Simulation summary

Cl/Si(100)-(2×1) with Cl-Si-Si-Cl dimers, etch step (*Si)2(*SiCl)SiCl + HF(g) → (*Si)2(*SiCl)SiF + HCl(g) (HF replacing Cl), in-plane cell area of 1.18 nm² / r²SCAN+rVV10 (remark: its k-points omit Γ, so the gap may be too wide) / highest occupied level of the slab (before the step, relative to vacuum) -6.21 eV / lowest unoccupied level of the slab (before the step, relative to vacuum) -4.71 eV / highest occupied level of the slab (after the step, with any gaseous product gone, relative to vacuum) -6.27 eV